DFT results

With RPBE//r2SCAN+rVV10, we obtain for initially bare Ag(111), after adsorbing 10.4 I per nm² (0.86 nm² cell) (remark: a rebuilt layer, which a real surface needn't reach; r2SCAN+rVV10 missed its lab check on level shifts) an E_vac − E_F of 5.22 eV and a change in surface work function compared with the surface before modification of 0.96 eV. With r2SCAN+rVV10, we obtain for a coherently strained Pb film on a WSe2 monolayer (1 monolayer) a work function, φ of 4.22 eV, a shortest bond from the contact layer to a substrate Se atom of 3.53 Å, a QTAIM (Bader) charge per atom of the first layer of 0.05 e and a top-layer spin magnetic moment per atom (Hirshfeld, absolute value) of 0.00 μB. With rev-vdW-DF2, we obtain for the N(CH3)2* adlayer on Sc–Si-terminated ScSi(010) (axis lengths c < a < b) (1.16 nm² cell) an electron work function at a surface coverage of 3.4 nm⁻² of 3.12 eV, an average QTAIM (Bader) charge per adsorbate at 3.4 nm⁻² of -0.75 e, an electron work function at a surface coverage of 5.2 nm⁻² of 3.65 eV and an average QTAIM (Bader) charge per adsorbate at 5.2 nm⁻² of -0.60 e. Calculations on H-adsorbed Al(100) (θ = 12.6 H/nm², initially adsorbate-free surface) (1.27 nm² cell) with RPBE//r2SCAN+rVV10 (remark: r2SCAN+rVV10 missed its lab check on level shifts) yield an E_vac − E_F of 4.11 eV and a change in surface work function compared with the surface before modification of -0.13 eV.